[rev-vdW-DF2//r2SCAN+rVV10] SiO₂(0001) (α-quartz) with a surface hydroxyl density of 9.7 nm⁻² in the form of geminal silanols, etch step (*O)2Si(OH)2 + HF(g) + MeOH(g) → (*O)2SiF(OH) + CH3OH(g) + H2O(g) (HF replacing OH, with MeOH as the proton's relay), 1.44 nm² surface cell (remark: r2SCAN+rVV10 missed its lab check on barriers): activation barrier (from the adsorbed state) = 0.72 eV, transition-state energy (relative to the separated reactants) = -0.40 eV, reverse barrier (from the adsorbed products) = 0.57 eV, overall barrier (largest rise from any state to a later one, desorption included) = 1.14 eV
[r2SCAN+rVV10] Ge(100)-(2×1), with one SH and one H on each dimer, and every SH on the same side of the row, etch step (*Ge)2(*GeH)Ge(SH) + HCl(g) → (*Ge)(*GeH)GeCl(SH) + *GeH (HCl breaking the Ge-Ge back bond), at a site where one Ge atom starts bonded to S at 2.26, Ge at 2.45, Ge at 2.46, Ge at 2.50 Å, 1.28 nm² cell (remark: this method missed its lab check on barriers; a lower path may exist): activation barrier (from the adsorbed state) = 1.33 eV, transition-state energy (relative to the separated reactants) = 1.01 eV, reverse barrier = 0.63 eV, overall barrier (largest rise from any state to a later one) = 1.33 eV
[HSE06-D3(BJ)//r2SCAN+rVV10 with a CCSD(T) cluster correction] β-Si₃N₄(0001) terminated with 6.0 NH₂ and 6.0 NH groups per nm², reaction N-H* + GeF4 → N-GeF3* + HF (first ligand exchange), 1.50 nm² supercell (remark: r2SCAN+rVV10 missed its lab check on barriers): activation barrier (from the adsorbed state) = 1.04 eV, transition-state energy (relative to the separated reactants) = -0.28 eV, reverse barrier (from the adsorbed products) = 0.33 eV, overall barrier (largest rise from any state to a later one, desorption included) = 1.04 eV